Computed values

Compound & System & Theory & Remark & ¹¹⁵In C_Q [MHz] \\
\hline
InGaZnO$_4$ quenched into the amorphous state at 270 K ps⁻¹ & In atom (bonded to 5 O; to 6 O without the defect; 3.68 Å from the defect) at an O vacancy holding one H (charge -1; as H on metal; the missing O was bonded to 2 In and 2 Zn; nearest metals Zn at 1.9 Å, In at 2.0 Å, In at 2.5 Å, Zn at 2.8 Å and In at 3.5 Å) & HSE06 on r2SCAN geometries & such values missed their lab check, which had only other elements; a learned potential made the glass; metals trap two of the electrons, and in HSE06 such forms are almost never as stable as charge +1; includes a lasting rearrangement of the glass; the sign means little, as η is near 1 & 215 \\